DFT results

According to SevenNet-l3i5 (machine-learned potential), orthorhombic Rh3OsB8 in Amm2, no. 38 (-2.4% biaxial strain in the (001) plane) has an E_strained − E_unstrained of 15.46 meV/atom and an avg. in-plane stress (+ = tension) of -11.57 GPa.
According to r²SCAN, tetragonal Nb2CN in P4/mmm, no. 123 (-0.5% biaxial strain in the (001) plane) has a strain perpendicular to the (001) plane of 0.261 %.
At the PBE+D3(BJ) level, Au2AgIn in P-6m2 shows an electronic DOS in a window of about ±0.2 eV centered on the Fermi energy of 0.288 states/eV per atom and an average Fermi velocity of 10.28 10⁵ m/s.
At the GGA-PBEsol level, cubic HfSrO3 shows a me* of 0.47 m0.